{"compound": "MoNb2O6", "space_group": "P2/c, No. 13", "method": "r2SCAN+U", "bandgap pressure coefficient α_P [meV/GPa]": -5.0, "calculated hydrostatic deformation potential of the gap (dE_g/dlnV) [eV]": 0.90, "calculated slope of the minimum direct gap vs. ln(V/V_0) [eV]": 1.84, "fractional change in magnetic moment per fractional change in volume": 0.18, "hydrostatic bulk modulus [GPa]": 178}
{"compound": "PdBaF4", "space_group": "I4/mcm, No. 140", "method": "r²SCAN", "bandgap pressure coefficient α_P [meV/GPa]": 7.4, "calculated hydrostatic deformation potential of the gap (dE_g/dlnV) [eV]": -0.46, "calculated slope of the minimum direct gap vs. ln(V/V_0) [eV]": -0.46, "hydrostatic bulk modulus [GPa]": 61.6}